Se3SnTeV (space group Pm); r²SCAN+D3(BJ); enthalpy of formation: -0.49 eV atom⁻¹
ordered ZrPtGa0.5Al0.5 (space group P-6m2); SG4; enthalpy of formation: -0.96 eV atom⁻¹
RuSi2Ti2 (space group P4/mbm); revTPSS (remark: doubtful: it includes the strain energy of another functional's geometry); enthalpy of formation: -0.86 eV atom⁻¹
Ag5AsGa (space group P4/mmm); PET-OMat-S (machine-learned potential); enthalpy of formation: 0.07 eV atom⁻¹